Formula	Symmetry	System	Method	Average DOS within approximately ±0.2 eV of the Fermi level [states/eV per atom]
Ba2RhPdSn4	Amm2	1.5 GPa	GGA-PBEsol	0.436
Ca2Ir3Pb	R-3m	-	HSEsol	0.505
ordered InSb0.2As0.8	I4/mmm	-	r2SCAN-L	0.556
Ba2NiAg3Si2	P3m1	at 4 GPa	GGA-PBEsol	0.431